[r²SCAN] HT-CuCN: crystallographic density D_x = 3.05 g cm⁻³, energy above the lowest-energy combination of other phases = 361 meV per atom, cohesive energy = 5.08 eV per atom [measured: CuCN (phase not stated): density = 2920 kg/m³ (298 K)]
[r²SCAN] Zn3Pt4K2 (Ibam, orthorhombic): crystallographic density D_x = 8.76 g cm⁻³, cohesive energy = 3.38 eV per atom, DOS at E_F = 0.277 per eV per atom
[GGA-PBE] CrNaGe2S6 (C2/c, monoclinic): crystallographic density D_x = 3.26 g cm⁻³, energy above the lowest-energy combination of other phases = 93 meV per atom, cohesive energy = 3.60 eV per atom
[r²SCAN] Mo2NH (I41/amd, tetragonal): crystallographic density D_x = 9.14 g cm⁻³, energy above the lowest-energy combination of other phases = 83 meV per atom, cohesive energy = 4.80 eV per atom, DOS at E_F = 0.47 per eV per atom
[r2SCAN+U] V7O15 (P-1): crystallographic density D_x = 3.14 g cm⁻³, energy above the lowest-energy combination of other phases = 27 meV per atom
[optB86b-vdW] YBiPoSe2 (R3m): crystallographic density D_x = 7.26 g cm⁻³, energy above the lowest-energy combination of other phases = 35 meV per atom
[r2SCAN+D4] AlMoO7I (P3, trigonal): crystallographic density D_x = 3.93 g cm⁻³, energy above the lowest-energy combination of other phases = 54 meV per atom
[r²SCAN] FeB-type MnB: crystallographic density D_x = 6.56 g cm⁻³, energy above the lowest-energy combination of other phases = -81 meV per atom, cohesive energy = 5.18 eV per atom, DOS at E_F = 0.19 per eV per atom [measured: density = 6.2 g/cm³ (288 K)]
[r2SCAN+rVV10] TcVI6 (Cc, monoclinic): crystallographic density D_x = 5.25 g cm⁻³, energy above the lowest-energy combination of other phases = 22 meV per atom, cohesive energy = 3.00 eV per atom
[GGA-PBE] WS2 (P21/m): crystallographic density D_x = 6.25 g cm⁻³, energy above the lowest-energy combination of other phases = 63 meV per atom, cohesive energy = 5.61 eV per atom, DOS at E_F = 0.10 per eV per atom [measured: WS2 (P63/mmc): cohesive energy = 5.78 eV per atom; WS2 (tungstenite, hexagonal, P63/mmc): density = 7.5 g/cm³ (283 K)]
[r²SCAN] Tl2Gd5LiN2 (P4/mmm, tetragonal): crystallographic density D_x = 9.28 g cm⁻³, cohesive energy = 4.52 eV per atom, DOS at E_F = 0.172 per eV per atom
[r²SCAN] CaBe2N2 (P-3m1): crystallographic density D_x = 3.14 g cm⁻³, energy above the lowest-energy combination of other phases = 93 meV per atom, cohesive energy = 5.03 eV per atom
[r2SCAN+rVV10] Te2Se (C2): crystallographic density D_x = 5.90 g cm⁻³, energy above the lowest-energy combination of other phases = -9 meV per atom, cohesive energy = 2.59 eV per atom
[r²SCAN] CaF2 (P-62m), no spin: crystallographic density D_x = 3.57 g cm⁻³, cohesive energy = 5.48 eV per atom [measured: CaF2 (Fm-3m): density = 3.18 g/cm³ (natural), cohesive energy = 1548 kJ/mol (enthalpy of atomization)]
[r2SCAN+rVV10] AuCsBr2 (I4/mcm, tetragonal): crystallographic density D_x = 5.54 g cm⁻³, energy above the lowest-energy combination of other phases = 67 meV per atom, cohesive energy = 2.98 eV per atom
[r²SCAN] NaOH·2H2O (Pmm2, orthorhombic): crystallographic density D_x = 1.64 g cm⁻³, energy above the lowest-energy combination of other phases = 27 meV per atom, cohesive energy = 3.54 eV per atom
[GGA-PBE] As2O3 (P42/mbc, tetragonal): crystallographic density D_x = 4.76 g cm⁻³, energy above the lowest-energy combination of other phases = 253 meV per atom, cohesive energy = 4.01 eV per atom [measured: As2O3 (amorphous): density = 3.74 g/cm³ (298 K); As2O3 (phase not stated): cohesive energy = 4.16 eV per atom (heats of formation)]
[r2SCAN+rVV10] ClO2F (P1, triclinic): crystallographic density D_x = 2.23 g cm⁻³, energy above the lowest-energy combination of other phases = 12 meV per atom, cohesive energy = 2.27 eV per atom
[r2SCAN+rVV10] Sn2ScKS6 (C2/m, monoclinic): crystallographic density D_x = 3.13 g cm⁻³, energy above the lowest-energy combination of other phases = 11 meV per atom, cohesive energy = 4.18 eV per atom
[r²SCAN] Li5FeN2 (P6/mmm): crystallographic density D_x = 2.24 g cm⁻³, energy above the lowest-energy combination of other phases = 23 meV per atom, cohesive energy = 3.18 eV per atom, DOS at E_F = 0.06 per eV per atom
[r²SCAN] AgYSe2 (P212121, orthorhombic): crystallographic density D_x = 5.91 g cm⁻³, energy above the lowest-energy combination of other phases = 9 meV per atom, cohesive energy = 4.44 eV per atom [measured: density = 5.79 g/cm³ (orthorhombic, AgErSe2 type, X-ray density)]
[r²SCAN] RhSrAsH (P4/nmm, tetragonal): crystallographic density D_x = 6.20 g cm⁻³, energy above the lowest-energy combination of other phases = -5 meV per atom, DOS at E_F = 0.48 per eV per atom
[r2SCAN+rVV10] PtAcSb (P63mc, hexagonal): crystallographic density D_x = 10.76 g cm⁻³, cohesive energy = 5.50 eV per atom, DOS at E_F = 0.15 per eV per atom
[GGA-PBE] MnO5S (C2/c, monoclinic): crystallographic density D_x = 3.44 g cm⁻³, energy above the lowest-energy combination of other phases = -12 meV per atom, cohesive energy = 4.55 eV per atom